DFT results

formula; system; method; remark; uniaxial membrane stress (negative in compression) [N/m]
SnCuO2; sheet, +1.2% uniaxial strain in its plane, at right angles to a shortest lattice vector; DFT-PBE; -; 0.622
SnO; sheet, +1% in-plane uniaxial strain perpendicular to the shortest lattice vector; PET-OMat-S (machine-learned potential); -; -0.495
SnMgO2; sheet, uniaxial ε = +3% along the shortest lattice translation; optB88-vdW; -; 0.907
NiSnO2Cl2; sheet, +0.75% uniaxial strain along a shortest lattice vector; DFT (LDA); doubtful; 0.874